Computed values

Formula	Symmetry	Functional	Self-trapping energy of the hole polaron [eV]	Self-trapped hole (STH) level above Ev [eV]	Depth of the self-trapped hole level on O [eV]
KGaO2	No. 61	DFT-r2SCAN	0.79	1.97	1.97